Sr8Pd5Au [I-4], Ca substituting for Sr (next to 1 Au and 2 Pd), 1 in 16; DFT-HSE06; density of states within about 0.4 eV of the Fermi level: 0.420 states/eV per atom
MgYAu4Zn2, (11-20)-oriented slab, about 9 Å thick, with Ag for the outermost Au; DFT-PBEsol; work function: 4.06 eV
tetragonal LaRuPdSi2 [No. 119], (100) slab, 10.3 Å film; vdW-DF2; work function: 3.84 eV
rhombohedral ScBi2InO6 [No. 146]; DSH; computed widest gap near the Fermi level: 4.782 eV; computed gap between filled and empty levels: 4.782 eV
Ag8In2Sn [C2/m], (110) surface, 8.1 Å film; DFT-HSE06 (remark: doubtful: it includes the strain energy of another functional's geometry); surface energy: 0.81 J/m2
orthorhombic SrAuP [No. 71]; DFT-r2SCAN; formation energy: -0.97 eV/atom
rhombohedral Ta3TiVC5 [No. 160]; rev-vdW-DF2; density of states within about 0.4 eV of the Fermi level: 0.365 states/eV per atom
orthorhombic HfCoGe [No. 62], (100) slab, 16.0 Å film; DFT-PBEsol; surface energy: 2.42 J/m2
hexagonal NaSrBi [No. 189], (10-10) slab, 14.4 Å film; sX-LDA (remark: doubtful: it includes the strain energy of another functional's geometry); surface energy: 0.64 J/m2
MnSnSb2O8 [Cmmm], (010) surface, 3.4 Å film; PET-OMat-S (machine-learned potential) (remark: not the ground state); surface energy: 0.70 J/m2
tetragonal Sc4ZrAg [No. 123], (110) slab, 9.0 Å film; DFT-r2SCAN; surface energy: 1.21 J/m2
rhombohedral HfZr3MoC5 [No. 160]; r²SCAN+D3(BJ); density of states within about 0.4 eV of the Fermi level: 0.218 states/eV per atom
monoclinic Ti4CO5 [No. 12]; MACE-MPA-0 (machine-learned potential) (remark: without LO-TO splitting); highest zone-center phonon frequency: 570 cm-1
TaNb5AsP5 [P1], Pb substituting for As, 1 in 4; DFT-PBEsol; substitution energy: 3.61 eV
VNbO4 [P2/c], (001) surface, 10.0 Å film; DFT-HSE06; electron affinity: 3.78 eV
tetragonal HfTi2In [No. 123], neutral O at an interstitial site (O_i), 32-atom cell, from the pure elements; DFT-r2SCAN; formation energy: -5.50 eV
hexagonal Ti4AuC2As [No. 187]; OFR2; density of states within about 0.4 eV of the Fermi level: 0.641 states/eV per atom
CdZnTe2 [P-4m2], Hg substituting for Zn, 1 in 8; AM05 (remark: doubtful: it includes the strain energy of another functional's geometry); substitution energy: 0.46 eV
A15 trichromium silicide; rVV10; density of states within about 0.4 eV of the Fermi level: 0.699 states/eV per atom
Sr2HfZrO6 [I4/m]; MS2 (remark: doubtful: it includes the strain energy of another functional's geometry); formation energy: -3.40 eV/atom
tetragonal Fe8MnSi15 [No. 107]; PBEsol+SOC; density of states within about 0.4 eV of the Fermi level: 0.407 states/eV per atom; largest spin moment on one atom: 3.108 μB; largest orbital moment on one atom, in size: 0.015 μB
Ge9C [Cm], (010) surface, 5.8 Å film; DFT-PBEsol; work function: 4.81 eV
hexagonal Sc2Fe3Al [No. 194], (10-10) slab, 12.9 Å film; DFT-r2SCAN (remark: doubtful); surface energy: 1.84 J/m2
orthorhombic SnTeS4 [No. 31], 2D sheet, 1 layer; rVV10; hole mass (harmonic mean over directions): 0.563 m_e